At the a constant relaxation time in PBEsol level, rhombohedral Cs3Ag3Sb2 (space group #166) (temperature: 600, doping: 19) shows a thermopower at n = 10¹⁹ cm⁻³ and T = 600 K within the constant scattering time approximation of -355 μV/K and a p-type Seebeck coefficient S (10¹⁹ cm⁻³, 600 K, CRTA) of 491 μV/K.
According to a constant relaxation time in r2SCAN with spin-orbit coupling, tetragonal thallium indium diselenide (space group #140) (temperature: 600, doping: 19) has a thermopower at n = 10¹⁹ cm⁻³ and T = 600 K within the constant scattering time approximation of -306 μV/K and a p-type Seebeck coefficient S (10¹⁹ cm⁻³, 600 K, CRTA) of 314 μV/K.